Calculated properties

Selenium replacing sulfur in PtSbS [#198] (1 in 8) was studied in BEEF-vdW, where its density of states within about 0.4 eV of the Fermi energy equals 0.431 states/eV per atom. Within hybrid DFT (HSE06), ordered Mg<sub>0.125</sub>Cd<sub>0.625</sub>Hg<sub>0.25</sub>Se [#8] is found to have a directionally averaged hole effective mass (harmonic mean) of 0.230 m₀ and an energy relative to the composition-weighted average of Cd<sub>3</sub>HgSe<sub>4</sub> and Mg<sub>3</sub>HgSe<sub>4</sub> in their R3m forms of 0.630 meV/atom. Within DFT (r2SCAN), the (010) face of MgPb<sub>2</sub>Sn<sub>2</sub>Se<sub>5</sub> [#44] (12.0 Å film) is found to have an IP of 4.38 eV. Ag<sub>2</sub>BiO<sub>4</sub> [#88] was studied in DFT (r2SCAN), where its volume per atom equals 13.3 Å^3/atom. Tantalum replacing magnesium in MgB<sub>4</sub> [#62] (1 in 8) was studied in DFT (LDA) (remark: doubtful: it includes the strain energy of another functional's geometry), where its substitution energy E<sub>sub</sub> equals 2.55 eV. Within hybrid DFT (HSE06), the (001) face of Mg<sub>2</sub>Pd<sub>2</sub>Ga<sub>3</sub> [#12] (6.2 Å film) is found to have a work function φ of 4.05 eV. Iodine replacing selenium in Sc<sub>2</sub>Se [#164] (1 in 9) was studied in hybrid DFT (HSE06), where its density of states within about 0.4 eV of the Fermi energy equals 0.839 states/eV per atom. Within MS2, a neutral Al interstitial in In2AlP3 [C222] (24-atom cell, from the pure elements) (remark: doubtful: it includes the strain energy of another functional's geometry) is found to have a defect formation energy of 3.71 eV. Fe2Co5RuGa8 [I4/mmm] was studied in MACE-MPA-0 (machine-learned potential), where its polycrystalline shear modulus in the Voigt-Reuss-Hill approximation equals 70.56 GPa, its modulus of elasticity (Hill average) equals 184.4 GPa, its maximum zone-centre vibrational frequency of the computational cell equals 253.1 cm^-1, its energy relative to the composition-weighted average of FeCo<sub>3</sub>Ga<sub>4</sub> and FeRu<sub>3</sub>Ga<sub>4</sub> in their P4/mmm forms equals 1.208 meV/atom, its Voigt-Reuss-Hill Poisson ratio ν<sub>VRH</sub> equals 0.306 and its longitudinal sound velocity v<sub>l</sub> (polycrystalline) equals 5.314 km/s. Mg8Si3Ge [Pm-3m] was studied in DFT (PBEsol), where its polycrystalline shear modulus in the Voigt-Reuss-Hill approximation equals 43.99 GPa, its modulus of elasticity (Hill average) equals 104.5 GPa, its maximum zone-centre vibrational frequency of the computational cell equals 328.0 cm^-1, its energy relative to the composition-weighted average of Mg<sub>2</sub>Ge and Mg<sub>2</sub>Si in their Fm-3m forms equals -0.052 meV/atom, its Voigt-Reuss-Hill Poisson ratio ν<sub>VRH</sub> equals 0.188 and its longitudinal sound velocity v<sub>l</sub> (polycrystalline) equals 7.055 km/s. MnV5B8 [C2] was studied in DFT (r2SCAN), where its density of states within about 0.4 eV of the Fermi energy equals 0.361 states/eV per atom, its degree of spin polarisation around E<sub>F</sub> equals 2.09 %, its highest spin moment of any atom equals 2.404 μB and its energy relative to the composition-weighted average of Mn<sub>3</sub>B<sub>4</sub> and V<sub>3</sub>B<sub>4</sub> in their Immm forms equals 5.463 meV/atom. Within DFT (PBEsol), a neutral Ag vacancy (next to 8 Ag and 4 Au) in AuAg2 [I41/amd] (24-atom cell, Ag-rich) (remark: doubtful: it relaxed to a cell whose proportions differ from the given one's by over 8%) is found to have a defect formation energy of 0.93 eV. SrCuBi [R3m] was studied in PET-OMat-S (machine-learned potential), where its enthalpy of formation equals -0.44 eV atom⁻¹. Within DFT (PBEsol), the (001) face of CaSn<sub>2</sub>Te<sub>3</sub> [#71] (13.4 Å film) is found to have a theoretical bandgap energy of 0.17 eV. A sheet of MgSnGe2O6 [R3] (1 layer) was studied in rVV10 (remark: doubtful: this method may have relaxed the cell to another structure than the given one), where its cleavage energy E<sub>cl</sub> equals 0.36 J m⁻². Antimony replacing magnesium in MgCu<sub>2</sub>O<sub>3</sub> [#59] (1 in 8) was studied in r2SCAN+SOC, where its density of states within about 0.4 eV of the Fermi energy equals 0.417 states/eV per atom.